Within r2SCAN-D4//PBE0-D3(BJ), the gas-phase reaction TeH(OtBu) → TeH + OtBu (remark: not checked against measurements; spin-orbit coupling is treated only roughly) is found to have a bond strength as the dissociation enthalpy at T = 298 K of 189.4 kJ mol⁻¹.